First-principles data

When a neutral Cs-on-K antisite in Cs2KRhF6 (space group Fm-3m) (40-atom cell, from the pure elements) is calculated with HSE (remark: doubtful: it includes the strain energy of another functional's geometry), the energy of formation is 1.14 eV.
We ran r2SCAN-L on a neutral vacancy on the Y sublattice (next to 3 As and 3 S) in Y6As2PS3 (space group P-1) (36-atom supercell, elemental reference states) (remark: doubtful: it includes the strain energy of another functional's geometry) and found that its energy of formation is 2.43 eV.